crystal, space group, system, method, remark, result, experimental value
ordered NiSi0.25Ge0.75, "Pmn21, orthorhombic", uniaxial [001] strain of -1.5%, PET-OMat-S (machine-learned potential), -, "strain energy 0.840 meV per atom; uniaxial stress (+ tensile, − compressive) -1.321 GPa", -
B4NPSb2, "R3m, rhombohedral", at 1 GPa, PBEsol, -, a-axis length 3.364 angstrom; unit-cell edge length c 32.62 angstrom; crystal density 5.169 g/cc; average nearest-neighbor distance 1.919 angstrom; average distance from the B site to the atoms in its nearest-neighbour shell 2.044 angstrom, -
NaLiFe2P2, "P4mm, tetragonal", -, SCAN, -, calculated band-gap energy 0.0 eV, -
ordered IrSi0.25Ge0.75, "I4mm, tetragonal", -, MACE-MPA-0 (machine-learned potential), -, cell volume per atom 15 Å³ per atom, -
hexagonal potassium antimonide, -, -, GW (G₀W₀@PBEsol), -, calculated band-gap energy 0.8 eV, "band gap 1.1 eV (hexagonal, Na3As type, n-type)"
V2SiN2S2, "P-6m2, hexagonal", "(0001) biaxial strain, ε = -1.6%", PBE, without LO-TO splitting, highest-frequency Γ mode without LO–TO splitting 956 cm⁻¹, -
Ni2MnHg, "Fm-3m, cubic", -, r²SCAN, -, magnetic moment 1.3 μB per atom, -
In2Ga2AlN5, C2221, +0.5% uniaxial strain along [010], PBE, -, "hole effective mass (harmonic mean over directions) 0.264 mₑ; strain energy 0.127 meV per atom; uniaxial stress (+ tensile, − compressive) 0.640 GPa", -
HfSnS4, P-4m2, -, PET-OMat-S (machine-learned potential), without LO-TO splitting, highest-frequency Γ mode without LO–TO splitting 371 cm⁻¹, -
HfTaMoC3, "P-3m1, trigonal", at 5 GPa, SCAN, -, calculated band-gap energy 0.0 eV, -
MoCo3Ge4, R3, -, MACE-MPA-0 (machine-learned potential), -, G_VRH 77.56 GPa; VRH Young's modulus 199.2 GPa; single-crystal elastic constant C11 242.8 GPa; single-crystal elastic constant C12 95.19 GPa; single-crystal elastic constant C13 104.4 GPa; single-crystal elastic constant C33 299.8 GPa, -
copper(I) tetrachloroaluminate, "P2/m, monoclinic", uniaxial [100] strain of -2.4%, LDA, doubtful: it includes the strain energy of another functional's geometry, strain energy -0.802 meV per atom, -